Simulation summary

PET-OMAD-S+D3(BJ) (machine-learned potential) run on CdCN2 in I-42d, -1.5% biaxial strain in the (100) plane (remark: without LO-TO splitting) finished: highest Γ-point phonon frequency = 2081 1/cm
GGA-PBEsol run on Mg2Cd3Se2Te3 in Imm2, at 4 GPa (remark: without LO-TO splitting) finished: highest Γ-point phonon frequency = 312 1/cm
GGA-PBEsol run on WSi3C4 in Amm2 (remark: without LO-TO splitting) finished: highest Γ-point phonon frequency = 799 1/cm
r²SCAN+D3(BJ) run on LaH2Br in R-3m, at 1.5 GPa (remark: without LO-TO splitting) finished: highest Γ-point phonon frequency = 1126 1/cm
r²SCAN run on Cd4S3Se in R3m (remark: without LO-TO splitting) finished: highest Γ-point phonon frequency = 293 1/cm
PET-MAD-S 1.6 (machine-learned potential) run on ZrReSn2S8 in C2/m (remark: without LO-TO splitting) finished: highest Γ-point phonon frequency = 386 1/cm
GGA-PBEsol run on Nb2O5 in Fdd2 (remark: without LO-TO splitting) finished: highest Γ-point phonon frequency = 988 1/cm; vs expt.: Nb2O5 (H, P2/m): highest zone-centre phonon 995 cm⁻¹ (298 K)
GGA-PBEsol run on FeAgO4 in I-4 (remark: without LO-TO splitting) finished: highest Γ-point phonon frequency = 820 1/cm
r²SCAN run on chalcopyrite MgGeP2, +1.5% shear strain between [100] and [001] (remark: without LO-TO splitting) finished: highest Γ-point phonon frequency = 389 1/cm
GGA-PBEsol run on AuZn5 in P-62m, at 5 GPa (remark: without LO-TO splitting) finished: highest Γ-point phonon frequency = 225 1/cm
MACE-MPA-0+D3(BJ) (machine-learned potential) run on Sr2InO3Cl in P4/nmm (remark: without LO-TO splitting) finished: highest Γ-point phonon frequency = 613 1/cm
GGA-PBEsol run on ZrPdAg in I4mm (remark: without LO-TO splitting) finished: highest Γ-point phonon frequency = 201 1/cm
HSE run on IrPt2Sn in P4/mmm (remark: without LO-TO splitting) finished: highest Γ-point phonon frequency = 194 1/cm
GGA-PBEsol run on Ba3SnO in Pm-3m, on the lattice of Sr3SnO (remark: without LO-TO splitting) finished: highest Γ-point phonon frequency = 249 1/cm
r²SCAN run on Mg2SnPbS2Se2 in Cm, +1% uniaxial strain along [001] (remark: without LO-TO splitting) finished: highest Γ-point phonon frequency = 290 1/cm
GGA-PBEsol run on SrGdO4 in Cm (remark: doubtful: the cells may be in different spin or electronic states, so their differences needn't come from the stated change; without LO-TO splitting) finished: highest Γ-point phonon frequency = 1048 1/cm